When sulfur on the oxygen site near the a-SiO<sub>2</sub>/1L-MoS<sub>2</sub> interface (a-SiO<sub>2</sub> side, 3.2 Å from interface 2, site with 2 Si nearest neighbors) is calculated with r²SCAN+rVV10 (remark: one site in one model; shallow levels aren't counted), the q (stable for all E<sub>F</sub> in the 1L-MoS<sub>2</sub> gap) is 0.00 e.
We ran rev-vdW-DF2 on SiCl<sub>2</sub>* on Mo<sub>3</sub>Si(110) (Si-terminated) with 14.8 F per nm² pre-adsorbed (surface cell area 1.35 nm²) (remark: the surface itself rearranges; the layer rearranges into a lower form than its reference; the layer has a lower arrangement that the search missed; may include a further rebuilding of the surface) and found that its q<sub>ads</sub> (Bader) is 0.17 e, its ΔWF on adsorption is -0.24 eV and its ω<sub>max</sub> of the adsorbate (harmonic) is 537 cm⁻¹.
When the aqueous-phase ligand exchange [Co(C<sub>2</sub>H<sub>3</sub>O<sub>2</sub>)(H<sub>2</sub>O)<sub>5</sub>]²⁺ + C<sub>2</sub>H<sub>3</sub>O<sub>2</sub>⁻ → [Co(C<sub>2</sub>H<sub>3</sub>O<sub>2</sub>)<sub>2</sub>(H<sub>2</sub>O)<sub>4</sub>]⁺ + H<sub>2</sub>O (ligand, in any protonation state: acetate) is calculated with DLPNO-CCSD(T)/CBS//B3LYP-D4 plus ωB97M-V/SMD solvation with no outer waters (remark: the same calculation in ωB97M-V/SMD missed its lab check; the method's mean absolute error on like measurements is 9.5 log units), the log₁₀ K<sub>bind</sub> (25 °C) is 13.3.
When an O atom (bonded to 2 In and 1 Zn; 3.68 Å from the defect) at an O vacancy (charge 0; the missing O was bonded to 4 In; nearest metals In at 1.9 Å, In at 2.3 Å, In at 2.5 Å, In at 2.7 Å and Zn at 3.1 Å) in a-InZnO (In:Zn = 5:1) is calculated with DFT (r2SCAN) (remark: not checked against measurements; a learned potential made the glass; it may ionize in a larger cell; with the core hole its sign may differ), the initial-state O 1s core-level shift (CLS) from the mean O binding energy in the defect-free film is 0.10 eV and the ΔE<sub>B</sub>(O 1s, initial state) with respect to the same site in the defect-free cell is -0.29 eV.
When the band of the Si-O stretch of O bonded to Si and Sn (mixed with the Sn-O stretch of O bonded to Si and Sn; one mode per cell) at the reacting site after the step O-SiMe3* + Sn(NMe2)4 → O-Sn(NMe2)3* + SiMe3(NMe2) (earlier: SiMe3(NMe2) binds at O-H and loses NMe2 as HNMe2) on α-cristobalite SiO2(101) with 4.9 single silanols per nm² (1.6 nm² cell) is calculated with DFT-PBEsol (remark: the product may have lower forms), the average bond length for the stretching mode is 1.611 Å.
When a Zn atom (bonded to 4 O; 3.68 Å from the defect) at an O vacancy holding one H (charge -1; as H on metal; the missing O was bonded to 3 Ga; nearest metals Ga at 1.5 Å, Ga at 1.9 Å, Ga at 2.0 Å, Zn at 2.5 Å and Zn at 3.4 Å) in a-GaZnO (Ga:Zn = 1:2) is calculated with DFT (r2SCAN) (remark: such values missed their lab check; a learned potential made the glass; it may ionize in a larger cell; metals trap two of the electrons, and in HSE06 such forms are almost never as stable as charge +1), the ⁶⁷Zn quadrupole coupling constant (C_Q) is -30.0 MHz and the η (EFG) is 0.67.
We ran DFT (r2SCAN) on the Si–Al complex (SiHf–AlHf) in HfZrO<sub>4</sub> (HZO) in #7 (polar orthorhombic phase, Hf and Zr in alternate (001) planes, charge -1, C1 symmetry, local vibrational mode: the 2nd highest of 3, mainly a stretch of O-Si) (remark: its lab check passed, but had no case like this) and found that its ²⁸Si→³⁰Si isotope shift of the harmonic frequency for the defect's Si atom is -4.8 cm⁻¹ and its change in harmonic vibrational frequency on ¹⁸O labelling of one ¹⁶O lying 1.65 Å from the Si of the defect is -27.6 cm⁻¹.
We ran hybrid DFT (HSE06) on V_C near the nitrided SiO<sub>2</sub>/4H-SiC interface on the polar faces (3.2 Å into the 4H-SiC from interface 2, the C face, (000-1), of 4H-SiC against nitrided SiO2, at a site bonded to 4 Si) (remark: one site in one model; the carrier is trapped on other atoms nearby; involves a charge that breaks a bond of the interface's own; this method missed its lab check) and found that its isotropic C-13 hyperfine coupling of the atom with the largest spin density, charge state +1 is 71.2 MHz.
When Si on Ru's site in RuTi in Pm-3m is calculated with optB86b-vdW on r²SCAN geometries (remark: not checked against measurements), the solution energy of Si relative to bulk Si and bulk Ru is 0.87 eV.
When the elementary step CH<sub>3</sub>CHCC* → CH<sub>3</sub>CCC* + H* at the Co/Si-terminated (110) surface of CoSi<sub>2</sub> is calculated with RPBE//rev-vdW-DF2, the activation energy (E<sub>a</sub>) relative to the adsorbed reactant state is 0.77 eV.
We ran r²SCAN+rVV10 on wurtzite GaN co-doped with Li (16.7% of cation sites) and Ta (16.7% of cation sites) (cell relaxed to zero stress, single Ga<sub>32</sub>Li<sub>8</sub>Ta<sub>8</sub>N<sub>48</sub> SQS, all units switched together via the layered hexagonal phase) (remark: this method missed its lab check; real films switch at far lower fields) and found that its ideal coercive field from the steepest point of the switching energy profile, forward is 16.0 MV/cm and its intrinsic coercive field from the maximum slope of the switching path, backward is 18.1 MV/cm.
When an O atom (bonded to 1 In, 1 Ga and 1 Zn; 1.69 Å from the defect) at interstitial H (charge +1; as a hydroxyl; nearest metals Ga at 2.2 Å, Zn at 2.4 Å, Ga at 2.7 Å, In at 2.8 Å and In at 2.9 Å) in amorphous In-Ga-Zn oxide (In:Ga:Zn = 1:4:1) is calculated with LAK on r²SCAN geometries (remark: such values missed their lab check; a learned potential made the glass), the ¹⁷O quadrupolar coupling constant C_Q is -3.83 MHz.
We ran HSE06 on r²SCAN geometries on an In atom (bonded to 6 O; 3.59 Å from the defect) at an O vacancy (charge +2; the missing O was bonded to 4 Zn; nearest metals Zn at 2.2 Å, Zn at 2.2 Å, Zn at 2.3 Å, Zn at 2.6 Å and In at 2.9 Å) in amorphous In-Zn oxide (In:Zn = 1:5) (remark: such values missed their lab check, which had only other elements; a learned potential made the glass) and found that its quadrupole coupling constant C_Q of ¹¹⁵In is -119 MHz.
We ran PBEsol on HSE06 geometries on Si on C's site next to a vacancy of C in C in Fd-3m (charge -1, spin 1/2, about C2h symmetry, nucleus: C with 4 C at 1.54 to 1.56 Å, 1.54 Å from the atom with the most spin, mean of 4 alike) and found that its isotropic ¹³C hyperfine coupling constant is -4.23 MHz, its b(¹³C) (where A∥ = a + 2b) is 0.59 MHz and its spin-up minus spin-down electron count in the atom's Voronoi cell is 0.001 electrons.
When an O vacancy defect (VO) in tetragonal ZrSiO<sub>4</sub> (zirconium orthosilicate) in #141 (overall spin moment 0 μB when the defect charge is 0, 1 μB when it is -1) is calculated with DD-r²SCAN (remark: such values missed their lab check), the E<sub>rel</sub> (q = 0, from the q = -1 geometry) is 0.89 eV, the S<sub>HR</sub> in charge state 0, from the geometry of charge state -1 is 17, the accepting-mode phonon energy ħΩ for charge state 0, along the 0/-1 configuration coordinate is 43 meV, the E<sub>rel</sub> (q = -1, from the q = 0 geometry) is 0.86 eV, the S<sub>HR</sub> in charge state -1, from the geometry of charge state 0 is 17 and the accepting-mode phonon energy ħΩ for charge state -1, along the 0/-1 configuration coordinate is 41 meV.
When a free-standing wire, 1.35 nm across and running along [010], of orthorhombic PtSi (platinum silicide) in #62 (34 atoms/cell, cell formula Pt<sub>17</sub>Si<sub>17</sub>) is calculated with DFT (r2SCAN), the N<sub>broken</sub>/N<sub>bulk</sub> for bonds no longer than 2.9 Å in the ideal cut is 19 % and the share of atoms with fewer nearest neighbours than in the bulk (ideal cut) is 56 %.
We ran PBE0-D4//rev-vdW-DF2 on solid Fe(C4H6O2)(CO)4 (C4H6O2 has SMILES C=CC(=O)OC) (molecular crystal, space group P21/c, 4 formula units per primitive cell) (remark: the same calculation in rev-vdW-DF2 missed its lab check on differences between like compounds) and found that its static energy of sublimation ΔE<sub>sub</sub>, phonons and molecular vibrations excluded is 85.2 kJ/mol, its sublimation enthalpy at 298 K, estimated as the static lattice energy magnitude minus 2RT is 80.3 kJ/mol and its change in D4 dispersion energy on sublimation (static, gas minus crystal) is 83.5 kJ/mol.
When vacancy-mediated migration of Be in cubic HfN (hafnium mononitride) in #225 (on the N sublattice, in a pair with one N vacancy) is calculated with optB86b-vdW on r²SCAN geometries (remark: not checked against measurements), the binding energy of the solute–vacancy pair (positive values mean binding) is 0.23 eV.
We ran RPBE on interstitial N at the Σ5 (310)[001] symmetric tilt grain boundary in fcc Cu (one N atom per 0.20 nm² of boundary, pulled along its normal at 0 K with the lateral lattice held, 40-site bicrystal 3.6 Å across at its narrowest with boundaries 12 Å apart, strain counted from the clean bicrystal's length, tension positive) and found that its stress along the loading direction at 14.25% strain is 9.4 GPa, its stress along the loading direction at 18% strain is 7.9 GPa and its stress along the loading direction at 21% strain is 7.1 GPa.
When the S–In complex (SSi–InSi) in diamond cubic silicon in #227 (overall spin moment 0 μB when the defect charge is +1, 1 μB when it is 0) is calculated with HISS (remark: such values missed their lab check), the photon energy of vertical emission on electron capture at charge +1, if radiative is 0.14 eV, the vertical defect-to-conduction-band transition energy, initial charge 0 is 0.23 eV, the vertical emission energy for radiative hole capture at charge state 0 is 1.19 eV and the vertical hole photoionization energy of the defect in charge state +1 is 1.28 eV.
We ran DFT (r2SCAN) on vacancy-mediated migration of Cr in tetragonal Ti<sub>2</sub>CN in #141 (ordered compound, not a random alloy, X_Ti–V_Ti pair (X = migrating atom)) (remark: not checked against measurements; activation energies built on it missed their lab check) and found that its 3D migration barrier is 4.34 eV and its E<sub>saddle</sub>,max (solute hops) − E<sub>min</sub> (solute–vacancy pair) is 3.95 eV.
When free-standing monolayer h-BN with a four-atom hole (one N and its three neighbours) whose 6 rim atoms each carry one H, plus one adsorbed Ru atom (at the first-order saddle point of the penetration path) is calculated with r²SCAN+rVV10, the nearest-neighbour Ru–H distance is 1.97 Å.
When one Kr atom in non-crystalline GeS<sub>2</sub> (at the top of the barrier in one periodic cell's bottleneck, closest contact 3.29 Å between Kr of the gas and S of the glass, opening centred 1.85 Å from the nearest atom of the undisturbed structure) is calculated with r²SCAN+rVV10 (remark: a learned potential made the glass), the net atomic charge on Kr (Bader) is -0.01 e, the Δr<sub>max</sub> of the host atoms is 1.76 Å and the strain energy of the glass network is 0.67 eV.
We ran r²SCAN+rVV10 on the reaction Ta-N-H* + Si2Cl6 → Ta-N-Si(SiCl3)Cl2* + HCl (next cycle's ligand exchange; following N-H* + TaCl5 → N-TaCl4* + HCl and then N-TaCl4* + NH3 → N-TaCl3(NH2)* + HCl and then N-TaCl3(NH2)* + NH3 → N-TaCl2(NH2)2* + HCl and then N-TaCl2(NH2)2* + NH3 → N-TaCl(NH2)3* + HCl and then N-TaCl(NH2)3* + NH3 → N-Ta(NH2)4* + HCl; the grafted Ta is bonded to one NH of the surface; SiCl3 = trichlorosilyl) on (0001) surface of β-Si<sub>3</sub>N<sub>4</sub> covered with NH<sub>2</sub> (6.0 nm⁻²) and NH (6.0 nm⁻²) (1.50 nm² supercell) (remark: other bonds change too) and found that its ZPE(separated products) − ZPE(separated reactants) is -0.12 eV.